Task: estimate the HSE06+D3 result for C5H4P2O3Se2 (space group P-1, no. 2) (at 2 GPa).
Answer: calculated smallest direct gap 2.329 eV and hole mass (harmonic mean over directions) 1.739 m_e

Task: estimate the GGA-PBEsol result for GeC2As4 (space group Pn-3m).
Answer: calculated band gap 0.00 eV

Task: estimate the GGA-PBEsol result for La2Au4AgSn3 (space group P-4m2, no. 115).
Answer: volume 23.2 Å³/atom

Task: estimate the GGA-PBEsol result for Y3Pd2Al (space group P4/mmm, no. 123).
Answer: formation energy -0.72 eV/atom